According to DFT (PBEsol), rhombohedral GaInS3 (space group R32) has a m_e* of 0.07 m0.

At the revPBE level, rhombohedral Ti3SrO6 (space group R32) shows a total magnetic moment per atom of 0.19 μ_B/atom.

According to PBE+U, SrInVO4 (space group Pnma) has a lattice parameter along the a axis of 9.712 Å, a unit cell dimension b of 3.240 Å and a c of 11.40 Å.

According to DFT (PBEsol), trigonal AlGaIn2N4 (space group P3m1) (-1.2% strain applied along the [0001] axis) has a m_e* of 0.10 m0.